| Formula | System | Method | Remark | Minimum energy thermochemically required for the reaction at 0 K [eV] |
|---|---|---|---|---|
| gas-phase dissociative ionization e⁻ + Co(vtms)(CO)2(NO) → Co(vtms)(CO)(NO) + CO⁺ + 2 e⁻ | vtms: vinyltrimethylsilane | PBE0-D3(BJ)//ωB97X-D3(BJ) | not checked against measurements | 14.99 |
| gas-phase dissociative ionization e⁻ + Nb(tBu)F4 → Nb(tBu)F3⁺ + F + 2 e⁻ | - | r2SCAN-D4//ωB97X-D3(BJ) | not checked against measurements | 12.30 |
| gas-phase ion-pair formation e⁻ + Zr(allyl)Cl3 → Zr(allyl)Cl2⁺ + Cl⁻ + e⁻ | - | CCSD(T)//ωB97X-D3(BJ) | not checked against measurements | 7.84 |
| gas-phase dissociative electron attachment e⁻ + PMe2(OSiMe3) → PMe2 + OSiMe3⁻ | - | CCSD(T)//ωB97X-D3(BJ) | not checked against measurements | 1.32 |
| the gas-phase dissociative ionization e⁻ + Zr(OMe)4(NCMe) → Zr(OMe)3(NCMe) + OCH3⁺ (rearranged) + 2 e⁻ | NCMe: acetonitrile | PBE0-D3(BJ)//ωB97X-D3(BJ) | not checked against measurements | 11.20 |
| gas-phase dissociative electron attachment e⁻ + V(NtBu)Br3 → V(NtBu)Br2⁻ + Br | - | ωB97M-V//ωB97X-D3(BJ) | not checked against measurements; far from the other functionals; the double hybrid and the other functionals disagree | 0.00 |
| gas-phase dissociative electron attachment e⁻ + Al(OH)(Me-amd)2 → Al(OH)(Me-amd)⁻ + Me-amd | Me-amd: N,N'-dimethylacetamidinato | r2SCAN-D4//ωB97X-D3(BJ) | not checked against measurements | 4.08 |
| gas-phase dissociative electron attachment e⁻ + FeCpMe(CO)2 → FeCp(CO)2⁻ + CH3 | - | PBE0-D3(BJ)//ωB97X-D3(BJ) | not checked against measurements; the double hybrid and the other functionals disagree | 0.56 |